{"formula": "La₂ScLuO₆", "sg": "Pm", "xc": "HSE", "computed Eg [eV]": 5.24}